First-principles data

With r²SCAN, we obtain for AgCsF6Pb [P312] a ΔHf of -2.16 eV/atom.

Calculations on Cl6CuMnTl [C2] with r2SCAN+U+rVV10 yield a ΔHf of -1.04 eV/atom.

Calculations on La4Pd12Sn [Im-3m] with r²SCAN yield a ΔHf of -0.85 eV/atom.

Calculations on Mg12Sc3Y [P4/mmm] with r²SCAN yield a ΔHf of -0.04 eV/atom.

Calculations on B4NbTa2Ti [Pmm2] with r²SCAN yield a ΔHf of -0.90 eV/atom.

With r2SCAN+rVV10, we obtain for K2NbCl4F2 [C2/m] a ΔHf of -2.44 eV/atom.

With r²SCAN, we obtain for SrPdPtAl5 [Imm2] a ΔHf of -0.76 eV/atom.

Calculations on NbTi8 [I4/mmm] with r²SCAN yield a ΔHf of 0.09 eV/atom.

With r²SCAN, we obtain for YRh4CuGa2 [P4/mmm] a ΔHf of -0.63 eV/atom.

Calculations on LaO5Rh2 [Pnma] with r²SCAN yield a ΔHf of -1.85 eV/atom.

Calculations on S7SrV4 [P21/c] with r²SCAN yield a ΔHf of -1.40 eV/atom.

Calculations on TbNiGa [Pnma] with r²SCAN yield a ΔHf of -0.67 eV/atom.

With r2SCAN+rVV10, we obtain for C5H10N2S5 [P-1] a ΔHf of -0.09 eV/atom.

With r2SCAN+rVV10, we obtain for BaS2F10 [C2/c] a ΔHf of -2.30 eV/atom.

With r²SCAN, we obtain for Fe2La2O5S2 [C2/m] a ΔHf of -2.23 eV/atom.

Calculations on InMgO4V [P41] with r2SCAN+U yield a ΔHf of -2.43 eV/atom.

With r²SCAN, we obtain for Na3Ga(PO4)2 [P-1] a ΔHf of -2.39 eV/atom.

Calculations on Cu3Mg9Y [C2/m] with r²SCAN yield a ΔHf of -0.06 eV/atom.

Calculations on FeLaSi2 [P-1] with r²SCAN yield a ΔHf of -0.57 eV/atom.

With r²SCAN, we obtain for AuNiSn2Sr [P4/nmm] a ΔHf of -0.52 eV/atom.

With r²SCAN, we obtain for F6GdNa2 [P321] a ΔHf of -3.23 eV/atom.

With r2SCAN+rVV10, we obtain for C7ClF4N [Pca21] a ΔHf of -0.49 eV/atom.

With r²SCAN, we obtain for Li2N4NpPa [I-4m2] a ΔHf of -1.42 eV/atom.

Calculations on Ru3Ta [P63/mmc] with r²SCAN yield a ΔHf of -0.19 eV/atom.